When KLaTe2 (R-3m, No. 166) is calculated with r2SCAN+rVV10, the density is 4.69 g/cm³, the energy above competing phases is -90 meV/atom and the cohesive energy is 4.28 eV/atom.
When Mg-doped CuInSe2 (10^20 cm⁻³) grown at 950 °C with an anion share of 0.95 and a Cu share of 1 is calculated with our DFT code (r2SCAN), the log10 of the compensating charge per cm³ is 19.55 and the supersaturation is -0.325 eV.
We ran r²SCAN on Y2PtO2 (P-3m1, No. 164) and found that its calculated band gap is 0.87 eV.
When CaGaGeH (P3m1, No. 156) is calculated with r2SCAN+rVV10, the calculated band gap is 0.67 eV.
We ran VASP (PBEsol with hybrid band edges) on boron-doped diamond (C) with [B] = 10^19.6 cm⁻³ grown at 1100 °C and found that its log10 of the holes per cm³ is 17.48, its log10 of the solubility per cm³ is 18.23 and its supersaturation is 0.617 eV.
When GaAs:Be ([Be] = 10^19.35 cm⁻³, growth temperature 600 °C, anion share 0.7) is calculated with HSE (33% exact exchange) defect energies with PBEsol corrections in mass action, the log10 of the holes per cm³ is 19.35 and the log10 of the compensating charge per cm³ is 15.58.
We ran r²SCAN on TiSnO4 (I41md, No. 109) and found that its net moment is 0.00 μB per atom.
We ran our DFT code (PBEsol) on HfO2: monoclinic HfO2 with 4 O added, structure 84009b and found that its energy from the start is -0.19 eV.